{"compound": "beta-Ge3N4", "space_group": "P63/m", "method": "DFT (r2SCAN)", "density [g/cm³]": 5.27, "energy above competing phases [meV/atom]": -155, "cohesive energy [eV/atom]": 4.56, "lab value": "Ge3N4 (phase not stated): density = 5.25 g/cm³ (300 K)"}
{"compound": "KCuTe2", "space_group": "No. 138", "method": "hybrid DFT (HSE06)", "calculated least direct gap [eV]": 1.32, "calculated band gap with spin-orbit coupling [eV]": 1.10}
{"compound": "Y3VO6", "space_group": "R-3", "method": "DFT (r2SCAN)", "volume [Å³/atom]": 13.6}
{"compound": "Ho2TeS2", "space_group": "No. 71", "method": "DFT (r2SCAN)", "volume [Å³/atom]": 29.6}
{"compound": "CaPdSi", "space_group": "P21/c", "method": "DFT (r2SCAN)", "net magnetic moment [μB/atom]": 0.00}
{"compound": "double perovskite barium manganese tungstate", "space_group": "No. 225", "method": "r2SCAN+U", "calculated band gap [eV]": 2.43}
{"compound": "SrSiTeO6", "space_group": "No. 149", "method": "DFT (r2SCAN)", "electronic permittivity by r2SCAN": 3.14}
{"compound": "Lu15InV16O64", "space_group": "No. 119", "method": "DFT (r2SCAN)", "calculated band gap [eV]": 3.33}
{"compound": "ordered Mg0.25Hg0.75Te(1 0 2) surface", "space_group": "No. 121", "method": "r2SCAN+rVV10", "surface energy [J/m2]": 0.31}
{"compound": "Pt2Te3", "space_group": "No. 166", "method": "DFT (r2SCAN)", "shear modulus [GPa]": 29, "Young's modulus [GPa]": 72}
{"compound": "Ba2HoSbO6", "space_group": "No. 225", "method": "DFT (r2SCAN)", "density [g/cm³]": 7.34, "energy above competing phases [meV/atom]": -115}
{"compound": "hexagonal tantalum disilicide(11-21) surface", "method": "the study of adsorption in HSE06 (starting from r2SCAN's structures)", "adsorption energy of H by HSE06 [eV]": -0.315}
{"compound": "L12-ordered Cu3Ag", "system": "He interstitial defect", "method": "DFT (r2SCAN)", "binding energy of one added He atom [eV]": -2.68, "volume that one added He atom takes up [Å³]": 13.4, "change of the cell's net moment with one He atom added [μB]": 0.00}
{"compound": "Chevrel-phase Mo3S4", "method": "r2SCAN+rVV10", "formation energy [eV/atom]": -0.78}
{"compound": "LiSr3Pd", "space_group": "No. 2", "method": "DFT (r2SCAN)", "formation energy [eV/atom]": -0.26}
{"compound": "cubic hafnium pyrovanadate", "space_group": "No. 205", "system": "neutral O vacancy, O-rich", "method": "r2SCAN+U", "formation energy [eV]": 4.82}
{"compound": "Nb4FeP", "space_group": "I422", "system": "(312) surface", "method": "DFT (r2SCAN)", "surface energy [J/m2]": 2.51}
{"compound": "orthorhombic chromium vanadate", "space_group": "No. 63", "system": "neutral vanadium vacancy", "method": "r2SCAN+U", "change of the net moment by a vacancy [μB]": 1}
{"compound": "PtSbI(1 0 0) surface", "space_group": "No. 131", "method": "r2SCAN+rVV10", "surface energy [J/m2]": 0.36}
{"compound": "Y4Ga2O9", "space_group": "No. 14", "method": "DFT (r2SCAN)", "binding energy of a hydrogen-like donor [meV]": 45.6, "orbital radius of a hydrogen-like donor [Å]": 10.7, "static permittivity that screens a point charge": 14.7}
{"compound": "TbMgGa3(1 1 2) surface", "space_group": "No. 119", "method": "DFT (r2SCAN)", "surface energy [J/m2]": 0.76}
{"compound": "MgScGaO4", "space_group": "R3m", "method": "hybrid DFT (HSE06)", "calculated least direct gap [eV]": 5.03, "calculated band gap with spin-orbit coupling [eV]": 5.01}
{"compound": "Ag3(NO3)Se", "space_group": "No. 198", "method": "hybrid DFT (HSE06)", "calculated least direct gap [eV]": 2.26, "calculated band gap with spin-orbit coupling [eV]": 2.25}
{"compound": "Ta2Cr", "space_group": "No. 136", "method": "r2SCAN+rVV10", "net magnetic moment [μB/atom]": 0.07}
{"compound": "Sm3ErO6", "space_group": "Ia-3", "method": "DD-r2SCANH", "remark": "4f levels left out", "calculated band gap [eV]": 6.14}
{"compound": "Hf2Zr8NiSb5", "space_group": "No. 97", "method": "DFT (r2SCAN)", "density [g/cm³]": 8.53, "energy above competing phases [meV/atom]": 35, "cohesive energy [eV/atom]": 5.43, "states at Fermi level [per eV per atom]": 0.60}
{"compound": "Ta4C3", "space_group": "No. 160", "method": "r2SCAN+rVV10", "formation energy [eV/atom]": -0.68}
{"compound": "Ni7PtSi8", "space_group": "No. 2", "method": "r2SCAN+rVV10", "shear modulus [GPa]": 91, "Young's modulus [GPa]": 235}
{"compound": "TiTaSi", "space_group": "No. 70", "method": "DFT (r2SCAN)", "volume [Å³/atom]": 15.8}
{"compound": "Nb4AlGeC2", "space_group": "P-6m2", "method": "DFT (r2SCAN)", "volume [Å³/atom]": 14.5}
{"compound": "CrRh7Se36Cl24", "space_group": "No. 1", "method": "r2SCAN+rVV10", "density [g/cm³]": 4.20, "energy above competing phases [meV/atom]": 16, "cohesive energy [eV/atom]": 3.05}
{"compound": "NbAu2", "space_group": "No. 191", "method": "DFT (r2SCAN)", "net magnetic moment [μB/atom]": 0.00}